Computed values

CuPS3 in C2/m; DFT-r2SCAN; high-frequency dielectric constant: 6.42; ionic contribution to the dielectric constant: 1.89; optical refractive index: 2.53; birefringence: 0.340; sub-bandgap reflectance: 0.188; electronic polarisability: 16.5 Å³ per formula unit
MgBa2P2 in Cmc21; r2SCAN+rVV10; √⟨u_a²⟩ of Ba at 298 K: 0.101 Å; root-mean-square displacement of barium atoms along b at 298 K: 0.107 Å; rms thermal displacement of Ba atoms parallel to c at 298 K: 0.105 Å; √⟨u_a²⟩ of Mg at 298 K: 0.095 Å; root-mean-square displacement of magnesium atoms along b at 298 K: 0.108 Å; rms thermal displacement of Mg atoms parallel to c at 298 K: 0.115 Å
Ga2MgTe4 in I-42m; r2SCAN+rVV10; Mg root mean square displacement (1D RMSD) at 0 K: 0.062 Å; Ga root mean square displacement (1D RMSD) at 0 K: 0.047 Å; Te root mean square displacement (1D RMSD) at 0 K: 0.042 Å
sodium magnesium hydride (NaMgH3) in Pnma, at 300 K; DFT-r2SCAN; 50% thermal conductivity accumulation frequency at 100 nm grain size: 92 1/cm; 90% thermal conductivity accumulation frequency at 100 nm grain size: 430 1/cm
Mg2SeS in P-4m2, at 600 K; DFT-r2SCAN; third-order anharmonic force in classically sampled thermal configurations as a percent of the harmonic force: 30; percentage share of four-phonon interactions in the scattering of heat-conducting phonons: 19; percentage of κ_lat carried by phonon coherences: 1
AlPt5P in P4/mmm, n-type carriers; r2SCAN+SOC (remark: The undoped crystal's own electrons and holes change the coefficient by 10 μV/K or more up to 10²¹ per cm³ at 300 K, up to 10²¹ at 600 K and up to 10²¹ at 900 K, and the second set's often at heavier doping and lower temperature too. Those values hang on the overlap, and on giving electrons and holes the same relaxation time. r2SCAN can close a real gap. HSE06 gives these bands no gap); S at carrier concentration 1e+18 cm⁻³ and T = 900 K: -4 μV K⁻¹; S at carrier concentration 1e+19 cm⁻³ and T = 900 K: -4 μV K⁻¹; S at carrier concentration 1e+20 cm⁻³ and T = 900 K: -5 μV K⁻¹; S at carrier concentration 1e+21 cm⁻³ and T = 900 K: -16 μV K⁻¹
Ga7Pt3 in Im-3m; HSE06+SOC; intrinsic S at T = 300 K (DOS scattering model): -9 μV K⁻¹; intrinsic S at T = 600 K (DOS scattering model): -18 μV K⁻¹; intrinsic S at T = 900 K (DOS scattering model): -25 μV K⁻¹
NaPTeO5 in P-1, n-type carriers; HSE06+SOC; peak relaxation-time-normalized power factor at 300 K: 8.6 ×10¹⁰ W/(m K² s); peak relaxation-time-normalized power factor at 600 K: 16 ×10¹⁰ W/(m K² s); peak relaxation-time-normalized power factor at 900 K: 19 ×10¹⁰ W/(m K² s)